DFT results

Task: estimate the r²SCAN result for BaNiPdGe<sub>2</sub> (I-4m2).
Answer: imaginary part of the dielectric constant due to interband transitions at 0.5 eV 16, imaginary part of the dielectric constant due to interband transitions at 0.75 eV 11, imaginary part of the dielectric constant due to interband transitions at 1 eV 15, imaginary part of the dielectric constant due to interband transitions at 1.25 eV 22, imaginary part of the dielectric constant due to interband transitions at 1.5 eV 26 and imaginary part of the dielectric constant due to interband transitions at 2 eV 9.0

Q: What does r2SCAN+U give for Ba<sub>4</sub>YFe<sub>3</sub>O<sub>12</sub> (P-1)?
A: The valence-band separation E<sub>v1</sub> − E<sub>v2</sub> within the VBM spin channel is 0.30 eV.